First-principles data

BaPt3Ga2 intermetallic (P6/mmm) was studied in r2SCAN with the RPA's correction, where its mean energy of a vacancy set including the random-phase approximation correction equals 1.26 eV.

Within r2SCAN with the RPA's correction, MnCoAl5 intermetallic (P4/mmm) is found to have a mean energy of a vacancy set including the random-phase approximation correction of 0.57 eV.